Calculated properties

[N12-SX] Ge2Se2SnTe(100) in Cmc21, 8.7 Å film: electron affinity = 3.58 eV
[HSE06 hybrid DFT] yttrium lutetium oxide YLuO3 in R3c, (11-20) surface plane, 5.7 Å film: electron affinity = 1.67 eV